harmonic transition-state theory on RPBE//rev-vdW-DF2 run on SiF2CH3(ads) → CH3(ads) + SiF2(ads) on ZrSi2(021) (Si termination, axis order c < a < b) finished: log10 of the forward rate constant in s⁻¹ at 200 °C = -4.8, log10 of the forward rate constant in s⁻¹ at 300 °C = -1.8, log10 of the forward rate constant in s⁻¹ at 400 °C = 0.4, log10 of the reverse rate constant in s⁻¹ at 300 °C, per site at unit coverages = -3.1
r2SCAN with a full core hole run on low-density amorphous InGaZnO4 (4.75 g/cm³), O atom (neighbours Ga at 1.83 Å (which has 3 O), In at 2.03 Å (5 O), Zn at 2.10 Å (4 O); 3.14 Å from the defect) at an O vacancy (charge 0; the missing O was bonded to 1 In, 1 Ga and 1 Zn; nearest metals In at 1.6 Å, Ga at 1.7 Å, Zn at 1.8 Å, In at 3.7 Å and Zn at 4.0 Å) (remark: such values missed their lab check; a learned potential made the glass) finished: defect-induced shift of the same atom's O K-edge onset = -0.54 eV, centre-of-gravity shift of the O K-edge absorption spectrum with respect to the same atom in the defect-free cell = 0.13 eV
HSE06 run on ferroelectric orthorhombic HfO2, Ti atom occupying a Hf lattice site neighboring a Si atom occupying a Hf lattice site (TiHf–SiHf), charge -3, spin 3/2, about C1 symmetry, nucleus: O with 1 Si at 1.67 Å, 1 Hf at 2.11 Å and 1 Ti at 2.20 Å, 2.2 Å from the atom with the most spin (remark: a state with opposed spins is lower; the ground state is unsure; the electron may be partly the host's own) finished: oxygen-17 hyperfine interaction tensor eigenvalue closest to zero = -10.4 MHz, principal component of A(¹⁷O) with the second-largest magnitude = -10.6 MHz, principal component of A(¹⁷O) with the largest absolute value = -19.4 MHz, A_iso^core(¹⁷O) = 2.33 MHz
r2SCAN + harmonic transition-state theory run on added carbon atom in amorphous Ti47N33O20, average over simulation cells, without tunneling correction (remark: not checked against measurements; a site's energy may be too low, if the glass itself settled; a most stable site has a host atom moved to another place, and a lower one may have been missed; an unconverged hop may be higher; the chain of hops may not join up in DFT; for H in metallic glasses such barriers are mostly above the measured ones; a learned potential made the glass; may be off by several orders of magnitude) finished: common logarithm of the diffusion coefficient D (m² s⁻¹) at 25 °C = -85.9, common logarithm of the diffusion coefficient D (m² s⁻¹) at 100 °C = -70.0, common logarithm of the diffusion coefficient D (m² s⁻¹) at 400 °C = -41.8
HSE06 on r2SCAN geometries run on amorphous phase of In-Ga-Zn-O with 5:1:3 cation stoichiometry, O atom (bonded to 2 In and 1 Ga at 1.81 to 2.20 Å), non-defective cell, melt-quench realization 5 (remark: such values missed their lab check; a learned potential made the glass) finished: C_Q (e²qQ/h) of ¹⁷O = 5.47 MHz
HSE06 run on amorphous Al2O3 on amorphous InGaZnO4, O atom (bonded to 1 S at 1.71 Å, 1 Al at 1.84 Å and 1 In at 2.15 Å; bonded to the added S; at the interface) at an O vacancy with added S (charge +2; 0.7 Å into the amorphous InGaZnO4 from the interface) in a stack (remark: one small model of the interface; includes a wider rearrangement of the stack; atoms move off their sites) finished: IAO partial charge on O in the ground state = -0.76 e
r2SCAN-D4//ωB97X-D3(BJ) run on the gas-phase dissociative electron attachment e⁻ + YH(NEtMe)2 → Y(NEtMe)2 + H⁻ (remark: not checked against measurements) finished: 0 K thermochemical limit for the reaction = 2.29 eV
rev-vdW-DF2 run on reaction Ti(CH3)2Cp2* → Ti(cyclo[CCHCHCHCH])(CH3)2(Cp)* + H* on Si/Ti-terminated Ti5Si3(0001) (remark: the program warned about an electronic state; the barrier may be too low, as DFT didn't follow the whole path) finished: C–H distance in the transition state, breaking bond = 1.72 angstrom, imaginary frequency of the transition state (magnitude, rigid slab) = 417 cm⁻¹, q_ads(TS), net Bader charge = -1.06 e, ZPE correction to Ea,fwd = -0.12 eV
binary-encounter-Bethe (BEB) theory on G0W0 levels//ωB97X-D3(BJ) run on gaseous Bi(vinyl)2, name: divinylbismuth (remark: not checked against measurements) finished: electron energy at the ionization cross section maximum = 62 eV
ωB97X-D3(BJ) run on gas-phase protolysis Rh(cod)Cp + HBr → Rh(cod)Br + CpH, cod: 1,5-cyclooctadiene finished: length of the new rhodium–bromine bond in the first reaction product = 2.40 angstrom, Mayer's bond order for the new rhodium-bromine bond in the first-listed product = 0.84, q_Hirshfeld(Rh) in product 1 = 0.34 e, new H–C bond length in the second product = 1.11 angstrom, MBO of the newly formed H–C bond in product 2 = 0.92
HSE06-D3(BJ)//r2SCAN+rVV10 run on β-PbF2(111), reaction PbH* + F* + H2(g) → PbH2* + HF(g) at a top Pb atom (originally bonded to 7 F), 1.35 nm² cell (remark: not checked against measurements; a state may be metastable; may include a rearrangement of the surface) finished: reaction energy of the ligand's uptake = 1.20 eV
PBE0-D3(BJ)/SMD//B3LYP-D4 run on the aqueous oxidation of the Ge-Ge bond of Ge(GeH3)2(OH)-GeH3 (a cluster model of germanium) by ClO⁻, 3 further explicit waters, etchant at 1 mol/L, one-step oxidation (remark: this method missed its lab check; the change with temperature is unreliable; only the oxidant's O transfer was searched, and its Cl transfer may be much faster; ωB97M-V's barriers for Ge and SiGe are far above those from measured etch rates) finished: log10 of the Eyring rate constant per bond (s⁻¹) at 80 °C and 1 M etchant = -0.8